{"compound": "amorphous In-Ga-Zn-O (In:Ga:Zn = 1:1:4)", "system": "O atom (bonded to 1 In, 1 Ga and 1 Zn; 2.38 Å from the defect) at an O vacancy (charge 0; the missing O was bonded to 1 In, 1 Ga and 1 Zn; nearest metals Ga at 1.4 Å, Zn at 1.5 Å, In at 2.8 Å, Ga at 3.3 Å and Zn at 3.5 Å)", "method": "r²SCAN", "remark": "not checked against measurements; a learned potential made the glass; with the core hole its sign may differ", "initial-state O 1s binding-energy shift (relative to its element's mean in the defect-free film) [eV]": 0.22, "initial-state O 1s binding-energy shift (relative to the same atom without the defect) [eV]": 0.14}
{"compound": "interstitial O at the coincidence interface of C54 TiSi2(001) with Ta-terminated WC-type TaN(0001)", "system": "1 solute atom/1.38 nm², supercell matching 7:19 surface cells, rotation θ = 4.2°, ε(TaN) = -1.2%, -1.8%, with a < b < c", "method": "GGA-PBEsol", "remark": "the same calculation in r2SCAN missed its lab check; an idealized interface, with no sites tried inside the TaN; the conductor would break within itself first", "Rice-Wang change in the work of separation per solute atom (negative if embrittling) (solute on the TiSi2 fracture surface) [eV]": -0.61}
{"compound": "gas-phase reaction Sn(NiPr2)4 → Sn(NHiPr)(NiPr2)3 + propene", "method": "ωB97M-V//PBE0-D3(BJ)", "remark": "not checked against measurements", "reaction enthalpy at 298 K [kJ/mol]": 28.2, "Gibbs energy of reaction at 298 K and 1 bar [kJ/mol]": -35, "Gibbs energy of reaction at 500 K and 1 bar [kJ/mol]": -78, "Gibbs energy of reaction at 700 K and 1 bar [kJ/mol]": -120}
{"compound": "gas-phase TS for protolytic formation of WO₂ClI from WO₂Cl₂ and HI with release of HCl", "system": "on the singlet surface", "method": "ωB97X-D3(BJ)", "W-Cl distance (breaking bond) [Å]": 2.49, "W-Cl Mayer bond order (breaking bond)": 0.63, "H-I distance (breaking bond) [Å]": 1.77, "H-I Mayer bond order (breaking bond)": 0.63, "W-I distance (forming bond) [Å]": 2.83, "W-I Mayer bond order (forming bond)": 0.57}